Calculated properties

According to r²SCAN, antifluorite copper(I) sulfide has a net magnetic moment of 0.00 μB per atom.

At the HSE level, BGa5La6O24Sc4 (No. 120) shows a volume of 12.9 Å³ per atom.